First-principles data

We ran DFT-PBEsol on hexagonal AlCuNb [#194] and found that its enthalpy of formation is -0.2 eV per atom.
We ran DFT-r2SCAN on Sn4O5 [I4/m] and found that its enthalpy of formation is -1.0 eV per atom.
We ran optB88-vdW on Sn2SSeTe2 [Pm] and found that its enthalpy of formation is -0.2 eV per atom.
When orthorhombic PtRh [#59] is calculated with RPA@r²SCAN, the enthalpy of formation is 0.0 eV per atom.
When hexagonal In3MgPd2 [#191] is calculated with r²SCAN+SOC, the enthalpy of formation is -0.3 eV per atom.
When BeZnTe2 [I-42d] is calculated with PET-OMat-S+D3(BJ) (machine-learned potential), the enthalpy of formation is -0.3 eV per atom.
We ran PET-OMAD-S (machine-learned potential) on rhombohedral Ge2S3SeSn2 [#160] and found that its enthalpy of formation is -0.4 eV per atom.
We ran RPA@r²SCAN on hexagonal GeNV2 [#194] and found that its enthalpy of formation is -0.7 eV per atom.
We ran rev-vdW-DF2 on ZrVAg [P4/nmm] and found that its enthalpy of formation is 0.0 eV per atom.
When hexagonal HfTe [#187] is calculated with DFT-HSE06 (remark: doubtful: it includes the strain energy of another functional's geometry), the enthalpy of formation is -0.8 eV per atom.
When rhombohedral La2MgO6Sn [#148] is calculated with DFT-PBEsol, the enthalpy of formation is -2.9 eV per atom.
When tetragonal As4BeCdSi2 [#82] is calculated with DFT-PBEsol, the enthalpy of formation is -0.1 eV per atom.